Computed values

crystal & space group & case & method & remark & formation energy from the elements [eV per atom] & lab value \\
\hline
Sn$_4$SiGe$_3$ & #6 & - & MACE-MPA-0 (machine-learned potential) & - & 0.1 & - \\
WMoSe$_3$Te & #156 & - & LDA+SOC & doubtful: it includes the strain energy of another functional's geometry & -0.5 & - \\
HfSn2O6 & P-3m1 & - & optB86b-vdW & doubtful: it includes the strain energy of another functional's geometry & -2.3 & - \\
rock-salt zirconium(III) nitride & #225 & - & SCAN & doubtful: it includes the strain energy of another functional's geometry & -2.0 & formation enthalpy = -87 kcal/mol (298 K) \\
GaAlAsSb & #160 & - & PBEsol & doubtful: it includes the strain energy of another functional's geometry & -0.2 & - \\
Na-Sn compound NaSn$_2$ & #227 & - & PBE+D3(BJ) & - & 0.0 & NaSn2 (phase not stated): formation enthalpy = -20 kcal/mol, or -0.289 eV/atom (298 K) \\
SbNbF$_8$ & #12 & - & SevenNet-l3i5 (machine-learned potential) & doubtful: it includes the strain energy of another functional's geometry & -2.6 & - \\
lithium copper hydride (LiCuH$_2$) & #166 & R$\bar{3}$m starting geometry & LDA & doubtful: it includes the strain energy of another functional's geometry & -0.2 & - \\
tungstia & #113 & - & PBEsol & doubtful: it includes the strain energy of another functional's geometry & -2.2 & WO3 (yellow, P21/c): formation enthalpy = -200.8 kcal/mol (298 K) \\
LuNiP & F-43m & - & PET-OMat-S+D3(BJ) (machine-learned potential) & - & -1.0 & - \\
hafnium tungsten carbide (HfW$_4$C$_5$) & #166 & - & PET-OMat-S (machine-learned potential) & - & 0.0 & - \\
L10 NiFe & #123 & input structure: Cmmm, No. 65 & LDA & - & 0.0 & - \\
GeGa$_2$Sb$_2$Te$_7$ & #156 & - & SevenNet-0 (machine-learned potential) & doubtful: it includes the strain energy of another functional's geometry & -0.2 & - \\
niobium iridium phosphide (Nb$_4$Ir$_3$P$_8$) & #115 & - & BLYP & doubtful: it includes the strain energy of another functional's geometry & -0.3 & - \\
AgCrSe2 & R-3m & - & PET-OMat-S (machine-learned potential) & - & -0.3 & - \\
RbScPBr & #160 & - & MACE-MPA-0 (machine-learned potential) & - & -1.3 & - \\
tantalum platinum nickel silicide (Ta$_2$PtNiSi$_2$) & #11 & - & revPBE & doubtful: it includes the strain energy of another functional's geometry & -0.7 & - \\
titanium tungsten germanide (TiWGe) & #189 & - & PET-OMat-S (machine-learned potential) & - & -0.3 & - \\
hafnium titanium vanadium oxide (Hf$_2$TiVO$_8$) & #35 & - & PBEsol & - & -3.2 & - \\
GaAlNSb & #156 & - & LDA & - & -0.2 & - \\
ScWSiGe & #26 & - & SevenNet-l3i5 (machine-learned potential) & doubtful: it relaxed to a cell whose proportions differ from the given one's by over 8% & -0.3 & - \\
TiSnS$_2$Se$_2$ & - & freestanding sheet & PBE & - & -0.7 & - \\
Pt2NiSi6 & Immm & - & r2SCAN & doubtful: it includes the strain energy of another functional's geometry & -0.4 & - \\
magnesium cadmium zinc selenide (Mg$_2$CdZnSe$_4$) & #99 & - & PBE+D2 & - & -0.8 & - \\
Nb$_3$AsP$_2$ & #8 & - & r2SCAN & - & -1.0 & - \\
tantalum molybdenum sulfide (TaMoS$_4$) & #187 & - & PBE & doubtful: it includes the strain energy of another functional's geometry & -0.9 & - \\
Ni-Ag-Al compound NiAg$_2$Al$_5$ & #25 & - & PBE & doubtful: it includes the strain energy of another functional's geometry & -0.1 & - \\
Bi1 O6 Sc2 Ti1 & R32 & - & AM05 & doubtful: it includes the strain energy of another functional's geometry & -2.6 & - \\
HfZrSiTa & Pm & - & PET-MAD-S 1.6 (machine-learned potential) & - & -0.3 & - \\
SnGeTe$_2$ & #123 & - & LAK & doubtful: it includes the strain energy of another functional's geometry & 0.1 & - \\
BaGe$_6$N$_8$ & #44 & - & AM05 & doubtful: it includes the strain energy of another functional's geometry & -0.3 & - \\
platinum nickel germanide (PtNiGe) & #194 & - & SevenNet-l3i5 (machine-learned potential) & - & -0.3 & - \\